First-principles data

YCu4Zn2 [I4/mmm]
functional: HSE06 hybrid DFT
remark: doubtful: it includes the strain energy of another functional's geometry
heat of formation: -0.23 eV atom⁻¹